With r2SCAN+rVV10, we obtain for the MoO2Cl2/amorphous HfO2 adsorption system with a bare substrate (molecular adsorption, coverage 0.84 nm⁻²) (remark: not checked against measurements; one small patch, and a learned potential made the glass) an electronic adsorption energy ΔE_ads, exothermic negative of -3.08 eV.
With optB88-vdW//rev-vdW-DF2, we obtain for Hacac adsorbed on Al/Cu-terminated θ-CuAl2(101) (Hacac: acetylacetone (enol)) (remark: the same calculation in rev-vdW-DF2 missed its lab check) an adsorbate binding energy (negative = attractive) of -1.42 eV and a formation energy referenced to gas-phase CH4, H2O and H2 of 3.81 eV.
With RPBE//rev-vdW-DF2, we obtain for Ni(iPr-amd)2 adsorbed on Al-terminated NiAl(100) (iPr-amd: N,N'-diisopropylacetamidinate) (remark: the same calculation in rev-vdW-DF2 missed its lab check; an adsorbed state has a lower form, perhaps behind a barrier; some starts fell apart, so it may be short-lived) an adsorbate binding energy (negative = attractive) of 0.80 eV and a formation energy taking Ni(s), CH4(g), NH3(g) and H2(g) as the reference states of 19.34 eV.
Calculations on (CH3)3CNH2 adsorbed on Ru(0001) precovered with 1.3 hfac per nm² (1.59 nm² cell, hfac: hexafluoroacetylacetonate) with r2SCAN+rVV10//rev-vdW-DF2 (remark: the same calculation in rev-vdW-DF2 missed its lab check on clean surfaces) yield an adsorbate binding energy (negative = attractive) of -2.30 eV.
With rev-vdW-DF2, we obtain for atomic Cl adsorbed on Si-terminated C54-TiSi2(111) precovered with 5.9 I per nm² (A = 1.36 nm²) (remark: this method missed its lab check on clean surfaces; the surface itself rearranges; the layer has a lower arrangement that the search missed) an adsorbate binding energy (negative = attractive) of -3.31 eV and a shift in adsorption energy vs. the clean surface (positive if weaker) of -0.02 eV.
With optB88-vdW//rev-vdW-DF2, we obtain for TaCl5 adsorbed on Al-terminated Al3Ta(110) precovered with 4.3 I per nm² (A = 1.4 nm²) (remark: the same calculation in rev-vdW-DF2 missed its lab check on clean surfaces) an adsorbate binding energy (negative = attractive) of -0.91 eV.
With r2SCAN+rVV10//rev-vdW-DF2, we obtain for adsorbed RhCl(PF3)2 on Rh(111) with preadsorbed B at 23.5 atoms/nm² (A = 1.57 nm²) (remark: the same calculation in rev-vdW-DF2 missed its lab check on clean surfaces; the surface itself rearranges; a bond is so stretched that an adsorbate may be little more than its pieces; the layer rearranges into a higher form than its reference, and a lower one may exist; it may split as it lands; the layer has a lower arrangement that the search missed; the search may have missed a lower arrangement of the layer; the slab's lower magnetic state isn't used) an adsorbate binding energy (negative = attractive) of -4.31 eV.
With r2SCAN+rVV10, we obtain for SiHMe3 adsorbed on fluorinated rutile TiO2(110), with 5.2 terminal F and 5.2 bridging F per nm² (coverage 0.87 per nm², intact) (remark: not checked against measurements; depends on the slab's thickness; the surface is metastable, as it has a lower form; at best metastable, as a reacted form is lower in r2SCAN+rVV10) an electronic adsorption energy ΔE_ads, exothermic negative of -0.34 eV.
Calculations on ZnEt2 adsorbed on Pt(111), with a quarter layer of O in fcc hollows (2×2) (molecular adsorption, coverage 0.94 nm⁻²) with vdW-DF2 (remark: not checked against measurements; at best metastable, as a reacted form is lower in r2SCAN+rVV10) yield an electronic adsorption energy ΔE_ads, exothermic negative of -0.71 eV.
With RPBE//rev-vdW-DF2, we obtain for NH3 adsorbed on the Ir(211) surface with 1.6 preadsorbed acetylacetonate ligands per nm² (1.82 nm² cell, acac: acetylacetonate) (remark: the same calculation in rev-vdW-DF2 missed its lab check on clean surfaces; the layer rearranges into a lower form than its reference; the search may have missed a lower arrangement of the layer) an adsorbate binding energy (negative = attractive) of -0.86 eV.
Calculations on [CH3][N]1[SiH]2[N]([CH3])[C]12[CH3] adsorbed on Ni/Si-terminated NiSi(010) (axes b < a < c) with RPBE//rev-vdW-DF2 (remark: the same calculation in rev-vdW-DF2 missed its lab check; a pose with a barely broken bond is lower; some starts fell apart, so it may be short-lived) yield an adsorbate binding energy (negative = attractive) of -1.53 eV and a reaction energy of formation from gaseous CH4, NH3, SiH4 and H2 of 4.76 eV.
Calculations on SiHMe3 adsorbed on α-cristobalite SiO2(101) with 4.9 F per nm² (coverage 0.61 per nm², intact) with HSE06-D3//r2SCAN+rVV10 (remark: not checked against measurements) yield an electronic adsorption energy ΔE_ads, exothermic negative of -0.46 eV.
Calculations on GaEt3 adsorbed on Si(111), with one Cl on each top Si atom (molecular adsorption, coverage 0.87 nm⁻²) with ωB97M-V//r2SCAN+rVV10 (remark: not checked against measurements) yield an electronic adsorption energy ΔE_ads, exothermic negative of -0.60 eV.
With rev-vdW-DF2//r2SCAN+rVV10, we obtain for RuO4 on a GaN(0001) slab with NH2 on three out of four top Ga atoms and NH3 on the others (molecular adsorption, coverage 0.95 nm⁻²) (remark: not checked against measurements; the gap nearly closes, so it's sensitive to the cell and method; the slab has an unscreened polarization field) an electronic adsorption energy ΔE_ads, exothermic negative of -0.35 eV.
Calculations on adsorbed CH3OH on Mo(110) with preadsorbed O at 8.0 atoms/nm² (A = 1.12 nm²) with optB88-vdW//rev-vdW-DF2 (remark: the same calculation in rev-vdW-DF2 missed its lab check on clean surfaces) yield an adsorbate binding energy (negative = attractive) of -0.98 eV and a shift in adsorption energy vs. the clean surface (positive if weaker) of -0.11 eV.
With HSE06-D3//r2SCAN+rVV10, we obtain for OH adsorbed on bare rutile GeO2(110) (coverage 0.93 per nm², intact) (remark: not checked against measurements; the program warned about an electronic state; a self-trapped state could be lower; the gap nearly closes, so it's sensitive to the cell and method; depends on the slab's thickness) an electronic adsorption energy ΔE_ads, exothermic negative of -0.55 eV.
Calculations on Mo(PF3)6 adsorbate on tetragonal MoSi2(112) (Si termination) precovered with CH3 at 3.6 nm⁻² (A = 1.65 nm²) with optB88-vdW//rev-vdW-DF2 (remark: the same calculation in rev-vdW-DF2 missed its lab check on clean surfaces) yield an adsorbate binding energy (negative = attractive) of -0.83 eV and a shift in adsorption energy vs. the clean surface (positive if weaker) of -0.10 eV.
Calculations on EtSH adsorbed on AlN(10-10), with one F on each top Al and one H on each top N (molecular adsorption, coverage 1.08 nm⁻²) with HSE06-D3//r2SCAN+rVV10 (remark: not checked against measurements) yield an electronic adsorption energy ΔE_ads, exothermic negative of -0.70 eV.
Calculations on atomic I adsorbed on Si-terminated IrSi(011) (axes b < a < c) precovered with 8.3 I per nm² (1.57 nm² cell) with RPBE//rev-vdW-DF2 (remark: the same calculation in rev-vdW-DF2 missed its lab check on clean surfaces; the layer rearranges into a higher form than its reference, and a lower one may exist) yield an adsorbate binding energy (negative = attractive) of -0.26 eV and a shift in adsorption energy vs. the clean surface (positive if weaker) of 1.89 eV.
With ωB97M-V//r2SCAN+rVV10, we obtain for acetic acid adsorbed on Ge(100)-(2×1), with one SH and one H on each dimer, and every SH on the same side of the row (coverage 0.78 per nm², intact) (remark: not checked against measurements) an electronic adsorption energy ΔE_ads, exothermic negative of -0.62 eV.
With ωB97M-V//r2SCAN+rVV10, we obtain for GeH4 on suspended monolayer hexagonal BN (molecular adsorption, coverage 0.74 nm⁻²) (remark: not checked against measurements) an electronic adsorption energy ΔE_ads, exothermic negative of -0.24 eV.
With r2SCAN+rVV10, we obtain for Sn(NMe2)4 adsorbed on bare bixbyite Y2O3(111) (molecular adsorption, coverage 0.52 nm⁻²) (remark: not checked against measurements) an electronic adsorption energy ΔE_ads, exothermic negative of -2.87 eV.
With rev-vdW-DF2//r2SCAN+rVV10, we obtain for pyridine adsorbed on fluorinated monoclinic ZrO2(001), with 7.5 bridging F per nm² (molecular adsorption, coverage 0.93 nm⁻²) (remark: not checked against measurements) an electronic adsorption energy ΔE_ads, exothermic negative of -1.34 eV.
Calculations on Hf(NEtMe)4 adsorbed on fluorinated bixbyite In2O3(111), with 3.4 bridging F per nm² (coverage 0.56 per nm², intact) with ωB97M-V//r2SCAN+rVV10 (remark: not checked against measurements; a bond of the surface opens) yield an electronic adsorption energy ΔE_ads, exothermic negative of -3.05 eV.